Simulation summary

LiNbO3-type FeInO3, +2% equibiaxial strain in (11-20), other strain components zero / DFT (PBEsol) (remark: not the ground state; doubtful) / energy relative to the unstrained structure 7.195 meV per atom / average in-plane stress (tensile positive) 4.174 GPa